PrNi<sub>5</sub> intermetallic [P6/mmm], +0.8% biaxial strain in the (0001) plane | PBEsol (remark: doubtful: the cells may differ in a second way, such as a distortion that only some of them made, so their differences needn't come from the stated change) | average DOS within approximately ±0.2 eV of the Fermi level 2.143 states/eV per atom